WMoTe4 (Cm), sheet, 2 layers
functional: PBE+D3(BJ)
remark: doubtful
ionization energy: 4.69 eV

SrCa₂F₆ (I4/mmm)
functional: PBE+D3(BJ)
effective mass of electrons: 0.58 m_0